formula & space group & case & functional & remark & result \\
\hline
LiAl₃ & No. 221 & anti-site disordering, degree of long-range order η = 0.74, 1 for perfect order, 0 for a random alloy & LDA on PBEsol geometries & - & g(EF), electronic density of states per atom at the Fermi level 0.35 states/(eV atom); excess energy per atom over the defect-free crystal 0.022 eV/atom \\
α-cristobalite SiO2(101) with 4.9 single silanols per nm² & - & adsorbed product of the step O-TaCl4* + SiH4 → O-TaHCl3* + SiH3Cl (earlier: TaCl5 binds at O-H and loses Cl as HCl), coverage 0.61 per nm² & r²SCAN on r²SCAN+rVV10 geometries & the product may have lower forms & change in the vacuum energy level from the adsorbate-free to the adsorbate-covered surface 0.20 eV \\
bare Mo(110) versus amorphous SiO2 with 4.1 OH per nm² & - & initial uptake of bis(cyclopentadienyl)dihydridomolybdenum after the inhibitor (dimethylamino)trimethylsilane (100 Pa; a layer with a one-molecule gap in each cell wherever it stays), precursor at 10 Pa & transition-state theory on optB88-vdW//r²SCAN+rVV10 (no better than guessing on published processes) & r2SCAN+rVV10 missed its lab check on sticking probabilities; first steps on ideal surfaces, not a film's selectivity; one patch of a glass that a learned potential made; the slab has a lower form; this approach missed its lab check on selectivity; uptake on Mo(110) may be too high; uptake on SiO2 is rough & lg of the substrate-to-substrate uptake rate ratio, Mo(110) divided by SiO₂, T = 150 °C 21.8; lg of the substrate-to-substrate uptake rate ratio, Mo(110) divided by SiO₂, T = 250 °C 18.5 \\
B⁻ formation from gaseous B(OH) by electron attachment with loss of neutral OH & - & - & r²SCAN-D4//ωB97X-D3(BJ) & not checked against measurements & 0 K thermochemical limit for the reaction 6.06 eV \\
Si₂H₆ adsorbed on the Rh(111) surface precovered with 4.0 × 10^14 Cl atoms/cm² & - & lateral cell area: 1.01 nm² & r²SCAN+rVV10//rev-vdW-DF2 & the same calculation in rev-vdW-DF2 missed its lab check on clean surfaces; it may split as it lands; the slab's lower magnetic state isn't used & ΔE_ads (negative for stable adsorption) -0.80 eV \\
aqueous-phase scission of the Si-O linkage by HF₂⁻ in the Si(CH₃)₃-OSiH₃ cluster representing an organosilicate low-κ dielectric & - & 3 additional explicit H₂O, etchant at 1 mol L⁻¹, alternative pathway (direct, no adduct) rather than the lowest found & ωB97M-V/C-PCM//B3LYP-D4 & this method missed its lab check & Gibbs free energy barrier at 25 °C (largest rise from the reactants or any preceding minimum) 97.9 kJ/mol \\
Si(001) surface with a 2×1 surface unit cell and Cl termination & - & reaction SiH3(g) + Cl* → SiH3Cl(g) (abstraction by a radical) at a surface Ge atom next to Ge, lateral cell area of 2.36 nm² & RPBE//r²SCAN+rVV10 & not checked against measurements & adsorption energy prior to reaction, negative for binding 0.06 eV; overall reaction energy, from separated reactants to separated products -1.25 eV; E(adsorbed products) − E(separated reactants), before desorption -1.14 eV; desorption energy of the gaseous product -0.10 eV \\
transition state of the gas-phase abstraction Ru(Me-amd)2(CO)2 + H → Ru(CH3NC(CH3)NCH2)(Me-amd)(CO)2 + H2 & - & doublet path; Me-amd: N,N'-dimethylacetamidinate & ωB97X-D3(BJ) & - & r(C–H) for the bond being broken 1.22 Å; breaking-bond C-H MBO 0.69; hydrogen–hydrogen separation in the developing bond 1.15 Å; Mayer BO (H-H, forming) 0.26 \\
(0001) graphite surface & - & one impact of a neutral 30 eV Ar atom, incident along the normal, aimed at a point 0.1 Å from the middle of the widest gap between the top atoms, on a line that passes 1.32 Å from C at the top and 1.36 Å from C at the top, slab at 0 K & r²SCAN molecular dynamics & one trajectory, not a mean & residual kinetic energy of the retained atoms when the run ends at 196 fs 12.29 eV; final ΔE_pot (t = 196 fs) 8.01 eV; final energy loss to the surrounding solid through damping after 196 fs 6.35 eV \\
gas-phase reaction WEt5 → WEt4 + Et & - & - & a collision-limit estimate on r²SCAN-D4//PBE0-D3(BJ) & not checked against measurements & upper limit of log10 k∞ (k∞ in s⁻¹) at 200 °C 5.4; upper limit of log10 k∞ (k∞ in s⁻¹) at 300 °C 8.0; upper limit of log10 k∞ (k∞ in s⁻¹) at 400 °C 9.7 \\
Cu₈Rb₃S₆ & No. 12 & r2SCAN-relaxed structure, b < c < a & r²SCAN + spin-orbit coupling & - & average Fermi velocity 2.14 ×10⁵ m/s \\
reaction 10/3 RuAl(s) + Ru(CO)5(g) → 5/3 Al2O3(s) + 13/3 Ru(s) + 5 C(s) & - & - & rev-vdW-DF2 & this method missed its lab check, putting depositions too far uphill & electronic energy of reaction -15.84 eV; free energy change of the reaction at 200 °C, 1 bar of each gas -13.68 eV; free energy change of the reaction at 300 °C, 1 bar of each gas -13.25 eV; free energy change of the reaction at 400 °C, 1 bar of each gas -12.81 eV \\
NiMoP₈ & No. 163 & structure optimized with r2SCAN & PBEsol + Boltzmann transport with a constant relaxation time & the same calculation in r2SCAN missed its lab check on Hall coefficients for a constant mean free path; the mean Hall coefficient's sign depends on the scattering that is assumed & ordinary Hall coefficient for B ∥ a and ωcτ ≪ 1 at 295 K (RH < 0 for electrons) -29.5 ×10⁻¹⁰ m³/C; ordinary weak-field Hall coefficient at 295 K with the field along the c axis (negative for electron-like carriers) -26.6 ×10⁻¹⁰ m³/C; directional mean of the ordinary Hall coefficient for ωcτ ≪ 1 at 295 K (RH < 0 for electrons) -28.5 ×10⁻¹⁰ m³/C \\
near-interfacial O_i defect in an a-HfO₂/a-In₃GaZn₂O₈ stack & - & 5.8 Å into the amorphous In3GaZn2O8 from interface 2, bonded to 1 O at charge +2, bonded to 1 Ga + 2 In + 1 Zn at charge -2 & DFT (r2SCAN) & one site in one model; includes a wider rearrangement of the stack; the defect moves or rebonds away from this site; not converged with the cell's size; the same calculation in HSE06 missed its lab check & Hubbard U of the defect level, U_eff, with q = +1 as the middle charge state -0.16 eV \\
reaction [FeF₅(H₂O)]²⁻ + F⁻ ⇌ [FeF₆]³⁻ + H₂O in aqueous solution & - & - & ωB97M-V/C-PCM//B3LYP-D4 with no outer waters & the same calculation in ωB97M-V/SMD missed its lab check & common logarithm of the equilibrium binding constant at 25 °C 4.1 \\
the intermediate in the aqueous cleavage of the Sn-O bond of Sn(OH)3-OSn(OH)2CH3 (a cluster model of a tin-oxo resist) by H3PO4 & - & 3 further explicit waters, etchant at 1 mol/L, a path on which the metal first binds the new group; at this point: with the bond whole and a new group other than water on the metal & B3LYP-D4/C-PCM & - & length of the Sn–O bond to the leaving group 2.155 Å \\
Langmuir–Hinshelwood step Al(CH₃CH(CH₂)CH₃)* + H* → Al* + CH₃CH(CH₃)CH₃* on IrAl(110) (Al/Ir termination) & - & - & rev-vdW-DF2 & this method missed its lab check & activation energy Ea (reference: reactants adsorbed separately) 1.82 eV \\
gas-phase ion-pair formation e⁻ + GaHEt2 → GaEt2⁺ + H⁻ + e⁻ & - & - & B2GP-PLYP-D3(BJ)//ωB97X-D3(BJ) & not checked against measurements & 0 K thermochemical limit for the reaction 8.54 eV \\
amorphous phase of In-Ga-Zn-O with 2:1:3 cation stoichiometry & - & O atom (bonded to 1 In and 3 Zn at 1.96 to 2.12 Å), no defects, quench #1 & LAK on r²SCAN geometries & such values missed their lab check; a learned potential made the glass & C_Q(¹⁷O) 1.45 MHz \\
an O vacancy near the interface of amorphous Al2O3 on amorphous InGa3Zn2O8 & - & 5.1 Å into the amorphous Al2O3 from interface 2, total charge 0, reaction: the O vacancy + H2 → 2 H on its cations & RPBE & one path at one site in one model; the reactants have a lower arrangement; not checked against measurements & EIS − E(site⁰) − E(H₂, gas) 1.05 eV \\
clean β-Ga₂O₃(010) surface & - & reaction Ga* + SiCl4(g) → [1 Si in Ga's place, with 1 Cl adsorbed]* + GaCl3(g) at a top Ga atom (originally bonded to 3 O), A = 1.37 nm² per surface cell & RPBE//r²SCAN+rVV10 & not checked against measurements; the surface is metastable, as it has a lower form & energy change of the conversion reaction -2.72 eV \\
aqueous cleavage of the B-O bond of B(OH)2-OH by H2O2 (keeping its O-O bond) & - & 3 additional explicit H₂O, etchant at 1 mol L⁻¹, associative reaction path & r²SCAN-D4/SMD//B3LYP-D4 & this method missed its lab check & Gibbs free energy barrier at 25 °C (largest rise from the reactants or any preceding minimum) 47.6 kJ/mol; common logarithm of the transition-state theory (TST) rate per bond per second in 1 molar etchant at 25 °C 4.5 \\
restructured fluorinated (-111)-oriented monoclinic ZrO₂ surface with F, after exchanging 0.8 × 10¹⁴ O atoms/cm² for 2 F apiece & - & A = 1.33 nm² per surface cell & r²SCAN+rVV10 & a rebuilt layer, which a real surface needn't reach & mean net atomic charge (Bader) of added F with 2 Zr neighbors -0.75 e; average F–Zr bond length of added F bonded to 2 Zr 2.123 Å \\
amorphous phase of In-Ga-Zn-O with 2:2:1 cation stoichiometry & - & Zn atom (neighbours O at 1.88, 1.94, 2.01 and 2.03 Å; nearest metal In at 2.92 Å; 2.66 Å from the defect) at interstitial H (charge +1; as a hydroxyl; nearest metals Ga at 2.3 Å, Ga at 2.4 Å, Ga at 2.6 Å, Zn at 2.7 Å and In at 2.7 Å) & HSE06 ΔSCF on r²SCAN geometries & not checked against measurements; a learned potential made the glass; without the cell's charged background, about 0.2 eV higher per unit of positive charge & ΔBE(Zn 2p) relative to the Zn mean in the defect-free film -0.24 eV \\
wurtzite GaN alloyed with B at 8.33% of the cation sites & - & (0001) film, +3% epitaxial strain, one Ga₄₄B₄N₄₈ SQS supercell & DFT-LDA & not checked against measurements & c-axis longitudinal speed of sound under open-circuit conditions 8.00 km s⁻¹ \\
amorphous phase of In-Ga-Zn-O with 2:3:1 cation stoichiometry & - & O atom (bonded to 1 In, 1 Ga and 2 Zn at 1.88 to 2.20 Å), no defects, quench #2 & HSE06 on r²SCAN geometries & such values missed their lab check; a learned potential made the glass & C_Q(¹⁷O) -3.88 MHz \\
non-crystalline Si₃N₄ with 4.3 surface NH₂ and 4.3 surface NH per square nanometer & - & reaction N-[C2H6ClSi]* + Hf(NMe2)4 → N-Hf(NMe2)3* + [C2H6ClSi]NMe2 (Hf(NMe2)4 = tetrakis(dimethylamido)hafnium) at a full inhibitor layer of dichlorodimethylsilane (bound by SiMe2Cl2 + H* → SiC2H6Cl* + HCl; 2.6 per nm²), 1.16 nm² supercell, gas pressure 10 Pa & transition-state theory on HSE06-D3(BJ)//r²SCAN+rVV10 & not checked against measurements; from a constrained structure, not a true saddle; its edge-sharing tetrahedra may be unusually reactive; one patch of a glass that a learned potential made; the final products' energy is unknown; the slab has a lower form; with estimated vibrations & base-10 logarithm of the per-site net rate in s⁻¹ at 150 °C, assuming no competing reactions -56.4; base-10 logarithm of the per-site net rate in s⁻¹ at 250 °C, assuming no competing reactions -46.9; base-10 logarithm of the per-site net rate in s⁻¹ at 350 °C, assuming no competing reactions -40.5 \\
clean, atomically smooth (100) surface of body-centered cubic tungsten & - & primitive surface unit cell & PBEsol + Boltzmann transport & the same calculation in r2SCAN missed its lab check; the bare face reconstructs in a wider cell & degree of diffuse electron scattering, 1 - p (0 when purely specular) 0.640; slope of film resistivity versus inverse thickness per surface, thick-film limit 11.08 μΩ cm nm; non-specularity 1 − p of electron scattering, unrelaxed geometry (0 if specular) 0.573; thickness-normalised excess resistivity Δρ·d for one surface of a thick film, 100% diffuse scattering 17.31 μΩ cm nm \\
the gas-phase dissociation SnMeI2⁺ → SnMeI⁺ + I & - & - & ωB97M-V//ωB97X-D3(BJ) & not checked against measurements & ΔE of dissociation at 0 K 2.33 eV \\
a-In-Ga-O (cation ratio In:Ga = 3:1) & - & In atom (neighbours O at 2.12, 2.13, 2.27 and 2.34 Å; H at 1.69 Å; nearest metal In at 3.23 Å; 1.69 Å from the defect) at interstitial H (charge -1; as H on metal; nearest metals In at 1.7 Å, Ga at 2.3 Å, In at 3.0 Å, Ga at 3.2 Å and Ga at 3.2 Å) & LAK ΔSCF on r²SCAN geometries & not checked against measurements; a learned potential made the glass; the structure isn't a minimum in HSE06; usually not the lowest form at this charge; includes a lasting rearrangement of the glass; without the cell's charged background, about 0.2 eV higher per unit of positive charge & ΔBE(In 3d) relative to the In mean in the defect-free film 0.05 eV \\
amorphous In-Ga oxide (In:Ga = 1:2) & - & O atom (bonded to 1 In and 3 Ga; 3.16 Å from the defect) at an O vacancy (charge 0; the missing O was bonded to 1 In and 2 Ga; nearest metals Ga at 1.6 Å, Ga at 1.7 Å, In at 2.2 Å, In at 3.3 Å and Ga at 3.5 Å) & DFT (r2SCAN) & not checked against measurements; a learned potential made the glass; with the core hole its sign may differ & initial-state O 1s core-level binding energy shift relative to the O average in the defect-free film 0.15 eV; initial-state oxygen 1s core-electron binding energy minus that of the same atom without the defect 0.13 eV \\
initially clean amorphous InGaZnO₄ with 0.9 O atoms per nm² each replaced by 2 Cl & - & A = 1.16 nm² per surface cell & r²SCAN+rVV10 & from a provisional projection; one patch of a glass that a learned potential made & arithmetic mean of the Cl-Zn ICOHP over added Cl atoms bonded to 3 Zn -1.28 eV; mean Cl-Zn bond order (ICOBI) for added Cl bonded to 3 Zn 0.18 \\